At the r²SCAN ΔSCF on r²SCAN+rVV10 geometries level, a C atom (in C12H31GaN3; bonded to 3 H and C; C-C 1.51 Å) of reacted Ga(NEt2)3 (turned into C12H31GaN3 (with H from the slab, on O)) on α-cristobalite SiO2(101) with 4.9 single silanols per nm² (coverage 0.61 per nm²) (remark: its lab check passed, but had no case like this; other products may be lower) shows a C 1s core-level binding energy (CLBE, from the surface's pre-adsorption vacuum level, aligned to one measured peak) of 291.15 eV.
At the HSE06 ΔSCF on r²SCAN+rVV10 geometries level, a C atom (in C12H33HfN4; bonded to 2 H, N and C; one of 4 alike) of reacted Hf(NEtMe)4 (turned into C12H33HfN4 (with H from the slab, on Hf and O)) on hydroxylated monoclinic HfO2(-111), with 2.3 terminal OH, 2.3 bridging OH and 2.3 H2O per nm² (coverage 0.76 per nm²) (remark: its lab check passed, but had no case like this; other products may be lower) shows a C 1s core-level binding energy (CLBE, from the surface's pre-adsorption vacuum level, aligned to one measured peak) of 290.52 eV.